{"compound": "decomposition of HCl* to Cl* and H* on the (111) surface of NiSi2, Si-terminated and precovered with 5.2 Cl per nm²", "system": "1.15 nm² cell", "method": "rev-vdW-DF2", "Cl-H distance in the transition state (breaking bond) [Å]": 1.51, "magnitude of the transition state's imaginary frequency (rigid slab) [cm-1]": 631, "net Bader charge on the adsorbate in the transition state [e]": -0.20, "zero-point correction to the forward barrier [eV]": -0.11}